First-principles data

r2SCAN+U predicts that Mn1 O7 Se2 [R-3] has a ΔE_f of -1.0 eV atom⁻¹.
r2SCAN+U gives Na3W2O7 [I4/mmm] a ΔE_f of -2.1 eV atom⁻¹.
r2SCAN gives Co3 Fe3 Ge2 La2 [P-4m2] a ΔE_f of -0.1 eV atom⁻¹.
r2SCAN+U predicts that Ag3 Co2 F7 [P1] has a ΔE_f of -1.7 eV atom⁻¹.
r2SCAN predicts that Li2 Na1 Ta1 Te4 [P-42m] has a ΔE_f of -0.8 eV atom⁻¹.
vdW-DF3-opt2 gives Bi1 Ir1 S1 [Pca2₁] a ΔE_f of -0.3 eV atom⁻¹.
PBE predicts that Cs3NiBr5 [I4/mcm] has a ΔE_f of -1.3 eV atom⁻¹.
r2SCAN gives Fe2 O5 P1 [I4₁md] a ΔE_f of -2.0 eV atom⁻¹.
r2SCAN gives As8 P8 Te4 [P-1] a ΔE_f of 0.0 eV atom⁻¹.
PBE gives Ca2 Sr1 Tl1 [I-4] a ΔE_f of -0.2 eV atom⁻¹.
r2SCAN gives B2 Fe1 Lu1 Ni2 [Cmmm] a ΔE_f of -0.4 eV atom⁻¹.
LDA predicts that Pt4 Rb1 Tl1 [Cmmm] has a ΔE_f of 0.0 eV atom⁻¹.
r2SCAN gives ordered Hf₀.₅Zr₀.₅O [P-6] a ΔE_f of -2.9 eV atom⁻¹.
r2SCAN gives K1 Ni2 Sb2 [C2/m] a ΔE_f of -0.3 eV atom⁻¹.
rev-vdW-DF2 predicts that Cl2 O3 S1 [P2₁] has a ΔE_f of -0.7 eV atom⁻¹.
r2SCAN gives Be4 N4 Na1 Y1 [I4/mcm] a ΔE_f of -1.2 eV atom⁻¹.
PBE predicts that Fe2CuAl [I4/mmm] has a ΔE_f of -0.1 eV atom⁻¹.
r2SCAN+rVV10 predicts that Ag4TiTe4 [I-42m] has a ΔE_f of -0.3 eV atom⁻¹.
r2SCAN+U predicts that Cs5 F10 Fe2 N3 [C2/m] has a ΔE_f of -2.3 eV atom⁻¹.
r2SCAN gives Cr3 Fe1 S6 [P31m] a ΔE_f of -0.9 eV atom⁻¹.
r2SCAN gives As8 Fe10 Mn3 Sc3 [P4mm] a ΔE_f of -0.4 eV atom⁻¹.
r2SCAN gives CoFeO(AsO4) [C2/c] a ΔE_f of -1.4 eV atom⁻¹.
r2SCAN gives Co3 Fe2 Sc1 [P6/mmm] a ΔE_f of -0.2 eV atom⁻¹.
r2SCAN gives Cu2 O4 Se1 [R3m] a ΔE_f of -0.7 eV atom⁻¹.